Calculated properties

formula & symmetry & case & functional & calculated band gap E_g [eV] & observed \\
\hline
half-Heusler TiCoAs & - & at p = 5 GPa & LDA & 1.4 & - \\
W₃MoGe₂Si₆ & C2/m, no. 12 & - & PW91 & 0.0 & - \\
Cs₂PbSnBr₆ & P4/mmm, no. 123 & under uniaxial strain of +3.6% in the [100] direction & PBE & 1.0 & - \\
TiMn3O6 & R3 & - & PBEsol & 0.4 & - \\
LaYN₂ & P4/mmm, no. 123 & - & LDA (VWN) & 0.0 & - \\
ordered InSe₀.₅S₀.₅ & - & two-dimensional crystal, -1% in-plane biaxial strain & HSE03 & 2.4 & - \\
AgAlSeTe & Cc, no. 9 & biaxially strained by -1.2% in the (001) plane & HSE06@PBE & 1.9 & - \\
TiO₂ & P3₂21, no. 154 & - & HSE03 & 4.7 & TiO2 (phase not stated): band gap 3.2 eV (bulk) \\